Calculated properties

crystal	symmetry	case	method	remark	result
TaSi2	P6222	dissolved Ti, rich limits set by the pure elements or spontaneous vacancies, ignoring other compounds	optB86b-vdW on r2SCAN geometries	the same calculation in r2SCAN missed its lab check; this route is in doubt	equilibrium E$_a$ for Ta-vacancy-assisted diffusion from the ground-state site, Ta-rich 8.46 eV; Q (V_Ta mechanism, equilibrium, Si-rich, from the most stable site) 7.10 eV
Ta2C	P-3m1	dissolved Ru, rich limits set by the pure elements or spontaneous vacancies, ignoring other compounds	r²SCAN	this method missed its lab check; this route is in doubt	equilibrium E$_a$ for Ta-vacancy-assisted diffusion from the ground-state site, Ta-rich 8.16 eV; Q (V_Ta mechanism, equilibrium, C-rich, from the most stable site) 7.06 eV
TaC	Fm$\bar{3}$m, No. 225	lithium impurity atoms dissolved, rich limits set by the pure elements or spontaneous vacancies, ignoring other compounds	PBEsol on r2SCAN geometries	the same calculation in r2SCAN missed its lab check; may not be converged with the cell's size; this route is in doubt	equilibrium E$_a$ for Ta-vacancy-assisted diffusion from the ground-state site, Ta-rich 8.33 eV; Q (V_Ta mechanism, equilibrium, C-rich, from the most stable site) 7.91 eV
TaN	P-6m2	dissolved W, rich limits set by the pure elements or spontaneous vacancies, ignoring other compounds	RPBE on r2SCAN geometries	the same calculation in r2SCAN missed its lab check	equilibrium E$_a$ for Ta-vacancy-assisted diffusion from the ground-state site, Ta-rich 6.44 eV; Q (V_Ta mechanism, equilibrium, N-rich, from the most stable site) 4.55 eV
Ta2N	P-31m	dissolved Si, rich limits set by the pure elements or spontaneous vacancies, ignoring other compounds	RPBE on r2SCAN geometries	the same calculation in r2SCAN missed its lab check	equilibrium E$_a$ for Ta-vacancy-assisted diffusion from the ground-state site, Ta-rich 5.31 eV; Q (V_Ta mechanism, equilibrium, N-rich, from the most stable site) 3.38 eV